Calculated properties

Zr₃Nb₄N₇ [Cm] by PBEsol -> mean density of states in a window of roughly ±0.4 eV centred on E_F 0.331 states/eV per atom
Ca₂MgSe₃ [Immm], (100) facet, film thickness 4.0 Å by LDA -> ionization potential 5.09 eV
KPbBi [P6₃mc] by SevenNet-l3i5 (machine-learned potential) -> V/N 44.4 Å³ per atom
In₄P₃As [I2₁2₁2₁], S-for-As substitution, substituted fraction x = 1/4 by LDA (remark: doubtful: it includes the strain energy of another functional's geometry) -> substitution energy E_sub -0.20 eV
PdAu₆Sn [P6̄m2], Pb-for-Sn substitution, substituted fraction x = 1/6 by r2SCAN -> unit-cell parameter a 5.838 Å, unit-cell edge length c 4.845 Å, ⟨d_NN⟩ (dopant site, 12-fold coordination) 2.985 Å, volume change per atom 0.581 %
AcLaS₄ [Cm] by HSE06 -> shortest interatomic distance 2.110 Å
Zr₂SeS [Imma] by r2SCAN (remark: doubtful) -> enthalpy of mixing ΔH_mix from the P4/nmm end members ZrS and ZrSe 24.56 meV atom⁻¹
BaLaNO [Pca21] by SevenNet-0 (machine-learned potential) (remark: doubtful: it relaxed to a cell whose proportions differ from the given one's by over 8%) -> V/N 23.6 Å³ per atom
Al3PAs2 [P63mc] by MACE-MPA-0 (machine-learned potential) (remark: without LO-TO splitting) -> top zone-centre optical mode 395 1/cm
Sc₃IrO₇ [C222₁], neutral antisite Sc on the Ir sublattice, periodic cell with 44 atoms by r2SCAN (remark: not the ground state) -> mean radial shift ⟨Δr⟩ of the defect's first neighbours (negative if inward) 0.106 Å, largest displacement of a host atom 0.207 Å
Sc₄Y₄As₄BiSb₃ [R3m] by PBEsol -> Hill-averaged shear modulus G_H 42.79 GPa, VRH Young's modulus 108.2 GPa, elastic stiffness constant C11 127.2 GPa, elastic stiffness constant C12 41.33 GPa, elastic stiffness constant C13 58.32 GPa, elastic stiffness constant C33 116.5 GPa
Ca₂TeCl₂ [P3̄m1], (112̄0) facet, film thickness 9.0 Å by HSE06 (remark: doubtful: it includes the strain energy of another functional's geometry) -> surface energy σ 0.42 J/m^2
Ti₂PBi [P6₃/mmc], (112̄0) facet, film thickness 5.4 Å by r2SCAN -> surface energy σ 1.41 J/m^2
LaAuCu4 [F-43m], Pt substituting for Au, 1 in 4 by HSE06 -> substitution energy E_sub -0.36 eV
Hf₄GaAsN₂ [P6̄m2] by r²SCAN+SOC -> calculated band-gap energy 0.00 eV
PtAgHg₃Cu₃ [Pmmm] by r²SCAN-L (remark: doubtful: it includes the strain energy of another functional's geometry) -> ΔH_f 0.17 eV/atom